Relaxed structures from a DFT study of Pt on Si's site next to Sb on Si's site in Si (Fd-3m)

They can include metastable forms and reference structures, such as a clean host or a free molecule. Learned potentials proposed many of the starting structures, and made any amorphous part.

A periodic cell (PtSbSi254, charge +1), relaxed in HSE06:
256
Lattice="-10.8781 10.8781 10.8781 10.8781 -10.8781 10.8781 10.8781 10.8781 -10.8781" pbc="T T T"
Si 10.878 10.874 -10.873
Si 9.516 9.516 -9.516
Si 8.159 10.876 -8.155
Si 6.797 9.519 -6.799
Si 12.232 9.515 -6.8
Si 8.152 8.156 -5.442
Si 13.591 8.156 -5.444
Si 5.447 10.878 -5.43
Si 10.877 10.876 -5.438
Si 5.44 16.308 -5.426
Si 4.078 4.107 -4.052
Si 6.796 6.796 -4.082
Si 12.234 6.795 -4.084
Si 4.081 9.521 -4.078
Si 9.511 9.517 -4.085
Si 6.811 12.237 -4.064
Si 4.08 14.952 -4.073
Si 13.591 5.385 -2.774
Si 8.154 5.437 -2.722
Si 2.716 5.457 -2.702
Si 5.439 8.159 -2.72
Si 10.864 8.157 -2.729
Si 2.721 10.881 -2.72
Si 8.177 10.874 -2.699
Si 5.442 13.595 -2.713
Si 4.079 1.36 -1.356
Si 6.796 4.077 -1.362
Si 12.234 4.074 -1.364
Si 17.684 4.062 -1.367
Si 14.984 6.712 -1.447
Si 9.513 6.799 -1.359
Si 1.363 9.524 -1.358
Si 6.799 9.519 -1.359
Si 12.225 9.526 -1.375
Si 4.079 12.238 -1.358
Si 20.39 1.355 -1.348
Si 1.364 4.085 -1.348
Si 4.082 6.809 -1.35
Si 13.518 7.984 -0.175
Si 5.439 0 0.001
Si 16.312 0 0.005
Si 2.723 2.719 0.005
Si 8.152 2.716 -0.003
Si 13.591 2.715 -0.002
Si 19.037 2.711 0.008
Si 0.008 5.438 0.008
Si 5.439 5.438 0
Si 10.865 5.43 -0.002
Si 16.325 5.411 -0.008
Si 2.719 8.163 0.005
Si 8.154 8.158 0
Si 0.004 10.884 -0.003
Si 5.437 10.878 0
Si 2.719 13.607 -0.008
Si 0.003 16.324 -0.003
Si 4.08 -1.36 1.359
Si 9.516 -1.357 1.357
Si 14.958 -1.361 1.359
Si 1.372 1.347 1.36
Si 6.797 1.36 1.36
Si 12.232 1.358 1.356
Si 17.675 1.356 1.365
Si -1.325 4.044 1.358
Si 4.081 4.081 1.362
Si 9.511 4.074 1.359
Si 14.96 4.066 1.357
Si 1.363 6.8 1.365
Si 6.799 6.8 1.36
Si 12.225 6.784 1.368
Si -1.347 9.516 1.357
Si 4.08 9.518 1.359
Si 9.506 9.523 1.365
Si 1.361 12.244 1.356
Si 6.795 12.238 1.359
Si -1.354 14.964 1.359
Si 4.077 14.959 1.357
Si 1.359 17.679 1.36
Si 5.434 -2.715 2.72
Si 10.878 -2.715 2.716
Si 16.317 -2.718 2.719
Si 2.725 -0.006 2.722
Si 8.159 0.003 2.717
Si 13.604 0.002 2.713
Si 0.021 2.698 2.725
Si 5.447 2.728 2.72
Si 10.877 2.721 2.717
Si 16.319 2.715 2.726
Si -2.665 5.384 2.726
Si 2.721 5.439 2.723
Si 13.603 5.431 2.713
Si 8.177 5.46 2.716
Si 0.004 8.156 2.726
Si 5.437 8.159 2.719
Si 10.918 8.222 2.713
Si -2.711 10.872 2.713
Si 2.717 10.872 2.713
Si 8.151 10.886 2.727
Si -0.002 13.598 2.717
Si 5.434 13.597 2.716
Si 2.716 16.317 2.717
Si -0.009 19.029 2.72
Si 9.512 -4.068 4.074
Si 14.957 -4.076 4.08
Si 6.797 -1.354 4.075
Si 12.25 -1.359 4.067
Si -1.358 1.357 4.082
Si 4.082 1.365 4.078
Si 9.52 1.362 4.077
Si 14.96 1.358 4.085
Si -4.075 4.074 4.083
Si 1.362 4.078 4.082
Si 6.811 4.094 4.078
Si 12.239 4.08 4.078
Si -1.355 6.795 4.083
Si 4.079 6.801 4.08
Si 9.547 6.83 4.078
Si 14.949 6.784 4.092
Si -4.065 9.526 4.092
Si 1.361 9.515 4.085
Si 6.795 9.518 4.08
Si -1.36 12.236 4.078
Si 4.079 12.225 4.067
Si 9.479 12.26 4.102
Si 1.357 14.956 4.077
Si 6.787 14.963 4.074
Si -1.375 17.665 4.078
Si 4.074 17.679 4.075
Si 8.159 -2.712 5.43
Si 13.601 -2.715 5.438
Si 5.441 0.006 5.434
Si 10.9 0.005 5.417
Si -2.715 2.716 5.447
Si 2.722 2.72 5.44
Si 8.163 2.728 5.435
Si 13.6 2.721 5.44
Si 0.004 5.435 5.447
Si 5.442 5.446 5.436
Si 10.885 5.45 5.432
Si 2.719 8.15 5.448
Si 8.161 8.166 5.437
Si -0.002 10.876 5.44
Si 5.434 10.874 5.438
Si -2.731 13.59 5.432
Si 2.714 13.576 5.417
Si -0.008 16.313 5.435
Si 5.431 16.317 5.43
Si 10.862 -5.411 5.455
Si -2.71 8.157 5.453
Si 10.821 10.925 5.496
Si 8.13 13.614 5.455
Si 9.512 -6.793 6.804
Si 6.806 -4.086 6.782
Si 12.243 -4.068 6.805
Si 4.081 -1.362 6.786
Si 9.554 -1.362 6.763
Si 1.361 1.358 6.799
Si 6.803 1.364 6.794
Si 12.24 1.362 6.797
Si -1.357 4.076 6.807
Si 4.08 4.086 6.793
Si 9.522 4.088 6.795
Si -4.08 6.799 6.803
Si 1.361 6.786 6.814
Si 6.801 6.801 6.797
Si 12.238 6.83 6.77
Si -6.804 9.523 6.811
Si -1.354 9.517 6.806
Si 4.077 9.516 6.801
Si 9.49 9.519 6.826
Si -4.111 12.237 6.77
Si 1.357 12.235 6.797
Si 6.787 12.233 6.805
Si 4.081 14.922 6.763
Si -1.368 14.954 6.795
Si 5.447 -2.727 8.131
Si 8.213 0.007 8.104
Si 5.44 2.733 8.149
Si 13.601 5.46 8.14
Si -2.74 10.874 8.14
Si 10.861 -8.142 8.187
Si 8.156 -5.437 8.161
Si 10.887 -2.712 8.158
Si 2.725 -0.006 8.15
Si 0.007 2.712 8.169
Si 10.882 2.728 8.154
Si -2.718 5.437 8.163
Si 2.723 5.421 8.179
Si 8.161 5.443 8.156
Si -5.439 8.158 8.162
Si 0.003 8.156 8.165
Si 5.439 8.158 8.158
Si 10.88 8.166 8.156
Si -8.167 10.886 8.166
Si 2.716 10.876 8.158
Si 8.14 10.881 8.177
Si -5.447 13.596 8.156
Si -0.008 13.594 8.154
Si 5.431 13.589 8.158
Si 6.886 -1.387 9.431
Si 9.535 -4.086 9.511
Si -1.332 1.359 9.549
Si 4.071 1.372 9.504
Si 9.523 1.364 9.514
Si -4.077 4.077 9.521
Si 1.36 4.051 9.55
Si 6.798 4.084 9.519
Si 12.239 4.094 9.506
Si -6.8 6.8 9.518
Si -1.358 6.796 9.521
Si 4.079 6.799 9.519
Si 9.52 6.801 9.516
Si -9.519 9.518 9.522
Si -4.081 9.519 9.518
Si 1.359 9.519 9.52
Si 6.788 9.516 9.529
Si -1.375 12.237 9.506
Si 4.074 12.234 9.52
Si 5.614 0.08 10.703
Si 8.186 -2.727 10.87
Si 0.04 -0.007 10.941
Si -2.717 2.718 10.885
Si 2.726 2.679 10.942
Si 8.168 2.733 10.876
Si -5.439 5.438 10.878
Si 0.002 5.436 10.885
Si 5.439 5.443 10.878
Si -8.158 8.159 10.879
Si -2.719 8.159 10.878
Si 2.72 8.16 10.878
Si 8.159 8.158 10.878
Si -0.009 10.878 10.87
Sb 4.218 -1.497 12.099
Si 6.885 -4.166 12.211
Si 6.813 1.372 12.245
Si -1.388 4.107 12.238
Si 4.074 4.091 12.243
Si -4.09 6.809 12.235
Si 1.359 6.803 12.238
Si 6.797 6.799 12.238
Si 1.323 1.395 12.396
Pt 2.742 -0.023 13.574
Si 5.375 2.679 13.591
Si -0.058 2.776 13.645
Si 2.712 5.447 13.605
Si 8.138 5.421 13.594
Si -2.738 5.457 13.601
Si 5.614 -2.895 13.677
Si 1.324 -1.201 14.992
Si 3.921 1.394 14.993
Si 1.337 4.118 14.98
Si 6.767 4.051 14.956
Si 2.726 -2.656 16.277
Si 5.376 -0.007 16.277
Si 5.431 5.436 16.315
Si 2.672 2.776 16.374
Si 1.337 1.382 17.716

A periodic cell (PtSbSi254, net moment 3 μB), relaxed in r2SCAN:
256
Lattice="-10.8885 10.8885 10.8885 10.8885 -10.8885 10.8885 10.8885 10.8885 -10.8885" pbc="T T T"
Si 9.528 9.527 -9.528
Si 10.889 8.168 -8.166
Si 6.812 9.526 -6.805
Si 5.468 10.921 -5.459
Si 10.89 5.444 -5.444
Si 8.174 8.167 -5.446
Si 14.971 4.085 -4.084
Si 6.816 6.806 -4.085
Si 12.25 6.809 -4.088
Si 9.531 9.529 -4.082
Si 6.821 12.267 -4.081
Si 4.191 9.627 -3.975
Si 5.446 2.717 -2.719
Si 10.888 2.722 -2.721
Si 16.33 2.721 -2.723
Si 2.732 5.407 -2.685
Si 8.17 5.441 -2.719
Si 13.61 5.451 -2.729
Si 5.481 8.155 -2.685
Si 10.89 8.166 -2.722
Si 2.707 10.922 -2.698
Si 8.17 10.89 -2.722
Si 5.443 13.616 -2.722
Si 2.722 16.333 -2.722
Si 9.528 1.359 -1.36
Si 14.97 1.362 -1.361
Si 6.806 4.081 -1.36
Si 12.249 4.094 -1.372
Si 17.69 4.082 -1.36
Si 9.53 6.806 -1.36
Si 1.362 9.526 -1.354
Si 1.361 14.98 -1.355
Si 1.354 4.06 -1.338
Si 4.081 6.806 -1.35
Si 6.828 9.533 -1.338
Si 4.085 12.267 -1.345
Si 0 -0.001 0
Si 5.445 0 0
Si 10.887 0 0.003
Si 2.723 2.708 0.014
Si 8.168 2.72 0.002
Si 13.608 2.737 -0.015
Si -0.003 5.444 0.005
Si 5.446 5.441 0.004
Si 10.888 5.443 0
Si 16.33 5.444 0.001
Si 2.72 8.168 0.008
Si 8.18 8.164 0.014
Si 13.61 8.165 0
Si -0.003 10.891 0.001
Si 5.444 10.891 0.005
Si 2.72 13.623 0.011
Si 0.001 16.339 0.004
Si 12.25 1.377 1.346
Si 4.084 -1.361 1.361
Si 14.969 -1.347 1.351
Si 1.359 1.353 1.369
Si 6.805 1.359 1.363
Si 17.692 1.362 1.359
Si -1.364 4.082 1.364
Si 4.081 4.082 1.364
Si 9.528 4.083 1.363
Si 14.969 4.083 1.36
Si 1.358 6.804 1.365
Si 6.806 6.806 1.365
Si 12.25 6.804 1.361
Si -1.363 9.527 1.362
Si 4.084 9.529 1.365
Si 9.535 9.528 1.369
Si 1.361 12.25 1.362
Si 6.806 12.251 1.364
Si -1.358 14.971 1.359
Si 4.084 14.978 1.367
Si 1.363 17.697 1.364
Si 5.446 -2.721 2.722
Si 2.724 -0.004 2.726
Si 8.169 0.001 2.722
Si 13.616 0.029 2.692
Si 19.055 0.003 2.719
Si 0 2.722 2.723
Si 5.444 2.723 2.722
Si 10.886 2.719 2.721
Si 16.341 2.732 2.721
Si 2.721 5.444 2.724
Si 8.165 5.443 2.723
Si 13.609 5.442 2.722
Si -2.719 5.45 2.723
Si -0.001 8.169 2.724
Si 5.443 8.166 2.724
Si 10.892 8.163 2.726
Si -2.722 10.887 2.723
Si 2.719 10.888 2.724
Si 8.166 10.887 2.723
Si 0.001 13.61 2.723
Si 5.438 13.607 2.723
Si -2.717 16.332 2.72
Si 2.722 16.337 2.726
Pt 12.11 -1.224 3.945
Si 4.085 -4.081 4.084
Si 1.362 -1.362 4.084
Si 6.807 -1.359 4.081
Si -1.361 1.361 4.083
Si 4.084 1.361 4.084
Si 9.511 1.377 4.085
Si 14.968 1.37 4.069
Si -4.078 4.091 4.082
Si 1.36 4.083 4.084
Si 6.793 4.094 4.084
Si 12.246 4.081 4.081
Si -1.359 6.809 4.085
Si 4.078 6.81 4.084
Si 9.526 6.804 4.084
Si 14.968 6.803 4.083
Si -4.084 9.526 4.083
Si 1.361 9.527 4.084
Si 6.805 9.527 4.084
Si -1.353 12.241 4.082
Si 4.079 12.247 4.085
Si 9.526 12.248 4.083
Si -4.059 14.947 4.077
Si 1.362 14.971 4.083
Si 6.796 14.965 4.083
Si -1.357 17.692 4.081
Si 5.444 -5.444 5.444
Si 2.723 -2.72 5.443
Si 8.169 -2.719 5.441
Sb 13.584 -2.696 5.419
Si 0.001 -0.001 5.442
Si 5.445 0 5.443
Si -2.713 2.734 5.442
Si 2.722 2.722 5.444
Si 8.151 2.737 5.443
Si 13.607 2.72 5.442
Si -5.445 5.444 5.444
Si 0.003 5.448 5.444
Si 10.888 5.442 5.444
Si 5.437 5.451 5.444
Si -2.723 8.167 5.445
Si 2.72 8.168 5.446
Si 8.166 8.165 5.444
Si 13.608 8.164 5.443
Si -5.445 10.886 5.444
Si 0.003 10.884 5.447
Si 5.44 10.885 5.444
Si -2.708 13.596 5.447
Si 2.721 13.611 5.446
Si 8.154 13.6 5.441
Si 10.858 0.03 5.45
Si -5.407 16.295 5.454
Si 6.806 -4.08 6.802
Si 4.084 -1.361 6.803
Si 9.517 -1.346 6.803
Si 1.362 1.358 6.801
Si 6.805 1.363 6.804
Si 12.234 1.371 6.802
Si -1.356 4.089 6.805
Si 4.082 4.084 6.805
Si 9.525 4.083 6.805
Si 14.967 4.082 6.802
Si -4.085 6.805 6.804
Si 1.361 6.807 6.807
Si 6.803 6.806 6.805
Si 12.249 6.803 6.803
Si -1.362 9.526 6.807
Si 4.08 9.527 6.807
Si 9.53 9.526 6.801
Si -4.082 12.246 6.805
Si 1.361 12.25 6.807
Si 6.799 12.244 6.805
Si -1.358 14.97 6.805
Si 12.15 -4.191 6.913
Si 8.16 -5.444 8.166
Si 5.443 -2.722 8.166
Si 10.854 -2.708 8.191
Si 2.722 -0.004 8.162
Si 8.155 0.001 8.176
Si 0.001 2.718 8.16
Si 5.443 2.722 8.164
Si 10.887 2.733 8.176
Si -2.722 5.446 8.165
Si 2.722 5.445 8.166
Si 8.167 5.445 8.164
Si -5.452 8.166 8.159
Si 0 8.167 8.168
Si 5.443 8.166 8.166
Si 10.891 8.166 8.163
Si -8.167 10.886 8.166
Si -2.723 10.887 8.167
Si 2.721 10.888 8.168
Si 8.17 10.887 8.159
Si 4.082 -4.083 9.526
Si 9.509 -4.086 9.544
Si 1.362 -1.361 9.527
Si 6.796 -1.361 9.534
Si -1.359 1.362 9.528
Si 4.083 1.355 9.521
Si 9.526 1.362 9.526
Si -4.083 4.086 9.528
Si 1.36 4.076 9.518
Si 6.806 4.082 9.524
Si -6.807 6.805 9.526
Si -1.363 6.806 9.527
Si 4.079 6.809 9.528
Si 9.533 6.805 9.522
Si -9.528 9.526 9.527
Si -4.095 9.527 9.517
Si 1.358 9.529 9.529
Si 6.812 9.528 9.518
Si -6.806 12.246 9.529
Si 9.525 12.247 9.528
Si 8.166 -8.166 10.888
Si 8.154 -2.72 10.899
Si 0.001 -0.001 10.889
Si 5.438 -0.002 10.892
Si -2.723 2.722 10.888
Si 2.72 2.712 10.876
Si 8.166 2.722 10.889
Si -5.445 5.446 10.889
Si -0.001 5.434 10.877
Si 5.444 5.444 10.882
Si -8.166 8.167 10.889
Si -2.737 8.167 10.873
Si 2.719 8.169 10.891
Si 8.176 8.169 10.877
Si 5.454 10.889 10.877
Si 1.361 1.36 12.248
Si 6.806 1.358 12.248
Si -1.362 4.084 12.248
Si 4.086 4.067 12.232
Si -4.083 6.806 12.248
Si 1.346 6.807 12.239
Si 6.821 6.803 12.232
Si -1.378 9.526 12.234
Si 6.798 -4.084 12.255
Si 4.079 -1.363 12.252
Si 5.44 -2.723 13.614
Si 2.72 -0.002 13.61
Si -0.003 2.72 13.608
Si 5.445 2.717 13.608
Si -2.733 5.434 13.61
Si 2.708 5.419 13.577
Si -0.03 8.159 13.58
Si 5.468 8.181 13.577
Si 4.191 6.697 14.873
Si 1.361 -1.363 14.972
Si 4.084 1.357 14.97
Si 1.362 4.076 14.972
Si -1.371 6.808 14.957
Si 0 -0.001 16.33
Si 2.72 2.714 16.331
Si -0.034 5.42 16.318
Si 4.078 -1.362 17.689
Si 1.359 1.357 17.695
Si -1.379 4.067 17.696
Si 4.082 4.071 17.692
Si -0.003 2.717 19.055

A periodic cell (PtSbSi254, net moment 3 μB), relaxed in HSE06:
256
Lattice="-10.8781 10.8781 10.8781 10.8781 -10.8781 10.8781 10.8781 10.8781 -10.8781" pbc="T T T"
Si 9.518 9.518 -9.519
Si 10.878 8.161 -8.158
Si 6.805 9.517 -6.798
Si 5.462 10.912 -5.454
Si 10.879 5.439 -5.439
Si 8.166 8.16 -5.44
Si 9.521 4.078 -4.08
Si 14.956 4.081 -4.08
Si 6.81 6.8 -4.08
Si 12.238 6.803 -4.083
Si 9.521 9.52 -4.078
Si 6.814 12.255 -4.077
Si 4.184 9.616 -3.974
Si 5.441 2.715 -2.716
Si 10.878 2.72 -2.718
Si 16.315 2.719 -2.721
Si 2.73 5.403 -2.683
Si 8.162 5.436 -2.716
Si 13.597 5.446 -2.726
Si 5.475 8.148 -2.683
Si 10.879 8.159 -2.719
Si 2.704 10.912 -2.696
Si 8.162 10.88 -2.719
Si 5.438 13.604 -2.72
Si 2.719 16.318 -2.72
Si 4.078 1.356 -1.358
Si 9.52 1.358 -1.359
Si 14.956 1.362 -1.36
Si 20.394 1.357 -1.359
Si 6.8 4.078 -1.358
Si 12.237 4.09 -1.37
Si 17.673 4.079 -1.359
Si 9.521 6.8 -1.358
Si 1.36 9.517 -1.353
Si 1.359 14.967 -1.353
Si 1.354 4.056 -1.337
Si 4.078 6.8 -1.348
Si 6.821 9.524 -1.337
Si 4.081 12.255 -1.344
Si 0 -0.001 0
Si 5.439 0 0
Si 10.877 0.001 0.003
Si 2.721 2.706 0.014
Si 8.16 2.718 0.002
Si 13.596 2.734 -0.015
Si -0.003 5.439 0.005
Si 5.441 5.436 0.004
Si 10.878 5.438 0
Si 2.718 8.16 0.008
Si 8.172 8.157 0.014
Si 5.439 10.88 0.005
Si 2.716 13.609 0.01
Si 0 16.323 0.004
Si 14.955 -1.346 1.348
Si 12.239 1.375 1.344
Si 4.08 -1.36 1.36
Si 1.358 1.351 1.368
Si 6.799 1.358 1.362
Si 17.675 1.362 1.358
Si -1.362 4.079 1.363
Si 4.078 4.078 1.363
Si 9.52 4.078 1.362
Si 14.956 4.08 1.358
Si 1.357 6.797 1.364
Si 6.8 6.799 1.363
Si 12.238 6.798 1.36
Si -1.361 9.518 1.36
Si 4.08 9.52 1.364
Si 9.526 9.52 1.368
Si 1.359 12.239 1.36
Si 6.799 12.239 1.363
Si -1.358 14.957 1.358
Si 4.079 14.963 1.365
Si 1.36 17.68 1.362
Si 5.44 -2.719 2.72
Si 2.721 -0.004 2.723
Si 8.161 0.001 2.719
Si 13.609 0.032 2.687
Si 19.037 0.003 2.717
Si 0 2.719 2.721
Si 5.439 2.72 2.72
Si 10.877 2.716 2.719
Si 16.327 2.731 2.719
Si -2.716 5.445 2.721
Si 2.719 5.439 2.721
Si 8.158 5.438 2.72
Si 13.596 5.437 2.719
Si 0 8.161 2.721
Si 5.439 8.159 2.721
Si 10.881 8.156 2.723
Si -2.72 10.877 2.72
Si 2.717 10.878 2.721
Si 8.158 10.878 2.721
Si 0 13.597 2.72
Si 5.432 13.594 2.721
Si -2.716 16.317 2.717
Si 2.719 16.321 2.723
Pt 12.099 -1.222 3.941
Si 4.08 -4.077 4.08
Si 1.36 -1.361 4.08
Si 6.8 -1.357 4.077
Si -1.36 1.361 4.08
Si 4.08 1.36 4.08
Si 9.502 1.375 4.081
Si 14.955 1.372 4.066
Si -4.073 4.089 4.079
Si 1.359 4.079 4.081
Si 6.787 4.09 4.08
Si 12.235 4.078 4.077
Si -1.358 6.802 4.081
Si 4.074 6.803 4.08
Si 9.518 6.798 4.08
Si 14.955 6.797 4.08
Si -4.08 9.517 4.079
Si 1.36 9.518 4.08
Si 6.798 9.518 4.081
Si -1.352 12.23 4.078
Si 4.075 12.235 4.081
Si -4.057 14.935 4.074
Si 1.36 14.957 4.079
Si 6.789 14.951 4.079
Si -1.357 17.676 4.078
Si 5.438 -5.439 5.439
Si 2.72 -2.718 5.438
Si 8.16 -2.717 5.437
Sb 13.57 -2.692 5.412
Si 0 0 5.437
Si 5.44 0 5.439
Si -2.71 2.731 5.437
Si 2.72 2.72 5.439
Si 8.143 2.734 5.438
Si 13.594 2.718 5.437
Si -5.44 5.44 5.439
Si 0.003 5.443 5.439
Si 5.432 5.446 5.439
Si 10.877 5.437 5.439
Si -2.72 8.159 5.44
Si 2.717 8.16 5.441
Si 8.158 8.158 5.439
Si 13.596 8.157 5.438
Si -5.439 10.876 5.439
Si 0.003 10.874 5.442
Si 5.435 10.875 5.439
Si -2.706 13.584 5.441
Si 2.718 13.598 5.44
Si 8.146 13.588 5.437
Si 10.845 0.032 5.451
Si -5.404 16.281 5.45
Si 6.798 -4.076 6.796
Si 4.08 -1.36 6.797
Si 9.506 -1.346 6.797
Si 1.361 1.357 6.795
Si 6.798 1.362 6.798
Si 12.224 1.372 6.797
Si -1.355 4.085 6.799
Si 4.078 4.081 6.799
Si 9.516 4.08 6.798
Si 14.953 4.079 6.796
Si -4.081 6.799 6.798
Si 1.359 6.801 6.801
Si 6.797 6.8 6.799
Si 12.238 6.797 6.797
Si -1.361 9.518 6.8
Si 4.076 9.518 6.8
Si 9.52 9.517 6.795
Si -4.078 12.235 6.798
Si 1.36 12.238 6.8
Si 6.792 12.232 6.799
Si 12.14 -4.185 6.904
Si 8.152 -5.438 8.158
Si 5.438 -2.719 8.158
Si 10.844 -2.705 8.183
Si 2.719 -0.004 8.155
Si 8.146 0.001 8.169
Si 0 2.716 8.152
Si 5.437 2.719 8.157
Si 10.876 2.731 8.169
Si -2.72 5.441 8.158
Si 2.719 5.439 8.158
Si 8.158 5.44 8.157
Si -5.446 8.158 8.152
Si -0.001 8.159 8.16
Si 5.438 8.159 8.158
Si 10.881 8.159 8.155
Si -8.159 10.876 8.159
Si -2.72 10.878 8.16
Si 2.718 10.878 8.16
Si 8.162 10.877 8.152
Si 4.078 -4.078 9.517
Si 9.5 -4.082 9.534
Si 1.36 -1.36 9.519
Si 6.789 -1.359 9.525
Si -1.358 1.361 9.519
Si 4.079 1.354 9.513
Si 9.516 1.362 9.517
Si -4.079 4.082 9.519
Si 1.359 4.073 9.509
Si 6.799 4.079 9.515
Si -6.801 6.799 9.517
Si -1.362 6.8 9.518
Si 4.075 6.802 9.519
Si 9.523 6.799 9.513
Si -9.519 9.517 9.519
Si -4.091 9.518 9.508
Si 1.357 9.521 9.52
Si 6.805 9.519 9.509
Si 8.158 -8.158 10.878
Si 5.437 -5.438 10.879
Si 2.718 -2.72 10.878
Si 8.146 -2.717 10.888
Si 0 -0.001 10.879
Si 5.432 -0.001 10.882
Si 10.875 0.003 10.879
Si -2.721 2.719 10.878
Si 2.716 2.71 10.867
Si 8.157 2.72 10.879
Si -5.441 5.441 10.879
Si -0.002 5.429 10.867
Si 5.438 5.44 10.873
Si -8.158 8.159 10.878
Si -2.735 8.16 10.864
Si 2.716 8.161 10.88
Si 8.168 8.161 10.867
Si 5.449 10.879 10.867
Si 6.792 -4.079 12.243
Si 4.075 -1.361 12.241
Si 1.359 1.359 12.237
Si 6.799 1.357 12.237
Si -1.362 4.081 12.236
Si 4.081 4.064 12.221
Si -4.08 6.8 12.236
Si 1.345 6.8 12.226
Si 6.814 6.796 12.221
Si -1.376 9.517 12.223
Si 5.435 -2.719 13.601
Si 2.717 -0.001 13.598
Si -0.004 2.719 13.595
Si 5.439 2.715 13.596
Si -2.732 5.429 13.597
Si 2.704 5.415 13.564
Si -0.033 8.147 13.565
Si 5.462 8.174 13.564
Si 4.184 6.694 14.86
Si -1.372 6.8 14.944
Si 1.36 -1.361 14.958
Si -1.361 1.359 14.958
Si 4.08 1.356 14.956
Si 1.36 4.072 14.959
Si 0 -0.001 16.315
Si 2.718 2.711 16.316
Si -0.034 5.415 16.302
Si 4.074 -1.36 17.673
Si 1.357 1.356 17.679
Si -1.378 4.064 17.68
Si 4.078 4.068 17.676
Si -0.003 2.715 19.037
